[PBE+D3(BJ)] monoclinic W3MoS4Se4 (space group Cm, monoclinic), (100)-plane biaxial strain: +1.6%, cell clamped out of plane (remark: doubtful): conduction-band effective mass = 0.64 m_0
[WC] BaSrPb2O6 (space group Fm-3m): bulk modulus = 111 GPa
[PBEsol] tetragonal Sr4Sb2O (space group I4/mmm, tetragonal), lattice fixed to that of Ca4Sb2O: mean nearest-neighbor separation = 2.654 Å, mean radius of the first coordination shell around the strontium site = 2.454 Å
[PBE] La2CoNiS6 (space group R-3): DOS within ~0.2 eV of EF = 0.551 states/eV per atom, spin polarization near EF = -12.02 %, max. atomic spin moment ms = 0.486 Bohr magnetons